r2SCAN meta-GGA predicts that a film of a-B₀.₆Si₀.₄O₁.₀₃N₀.₄₄ on 4H-SiC (remark: a learned potential made the glass) has an insulator density of 1.950 g/cm³ and an insulator's optical permittivity of 2.348.
r2SCAN meta-GGA predicts that an AuGa₂ contact on AlGaSb₂(110) has an interface energy of 0.51 J/m².